Calculated properties

crystal; system; theory; remark; W 4f7/2 core-electron binding energy (CEBE) from E_F on a scale anchored to one measured line [eV]; W 4f7/2 relative binding energy (substrate line set to zero) [eV]; initial-state component of the W 4f7/2 binding energy shift with respect to the substrate line [eV]; screening component of the substrate-referenced tungsten 4f7/2 binding-energy shift [eV]
bare W(110); "surface W atom (bonded to 10 W, and to C of the adsorbate; level with the adsorbate-free surface's top heavy atom) beside the adsorbed product of the step SiMe3* → SiMe2* + Me* (earlier: SiMe3(NMe2) dissociates at its bond to NMe2), coverage 0.88 per nm²"; r²SCAN ΔSCF on r²SCAN+rVV10 geometries; "its lab check passed, but had no case like this; the product may have lower forms"; 31.19; -0.20; -0.10; -0.10